monoclinic AsS$_2$ (P2$_1$), point defect Ga$_\text{As}$ (site 3 of 4), 1 in 8; r²SCAN+D3(BJ); a-axis length 7.150 Å; lattice parameter b 10.16 Å; c 7.752 Å; average distance from the dopant site to its 3 nearest neighbors 2.294 Å; change in average atomic volume 0.360 %